Task: estimate the r2SCAN+rVV10 result for Fe_3 on NH-terminated TiN(111), NH filling every site of the next N layer (most stable flat-lying geometry) (remark: an idealized termination).
Answer: minimum Fe–Fe distance within the cluster 2.56 Å, nearest-neighbor distance to a surface N atom 1.89 Å, total Bader charge of the cluster 1.66 e, Hirshfeld net spin population N↑ − N↓ of the cluster 1.5 Bohr magnetons and adhesion energy relative to the free cluster frozen in its supported geometry (positive = bound) 5.28 eV